DFT results

- baddeleyite-type hafnium oxide, S–C complex (SO–CO): DFT-HSE06 (remark: C_O–S_O(+4) may not be converged; a level of C_O–S_O may be missing) net spin magnetic moment m_s at defect charge +4 0 μ_B
- diamond cubic silicon (Fd-3m, no. 227), Se–In complex (SeSi–InSi): DFT-HSE06 net spin magnetic moment m_s at defect charge +1 0 μ_B, net spin magnetic moment m_s at defect charge 0 1 μ_B
- α-gallium nitride, vacancy–P complex (VGa–PN): DFT-HSE06 (remark: P_N–v_Ga can rearrange into a lower defect) net spin magnetic moment m_s at defect charge -1 0 μ_B, net spin magnetic moment m_s at defect charge -2 1 μ_B, net spin magnetic moment m_s at defect charge -3 0 μ_B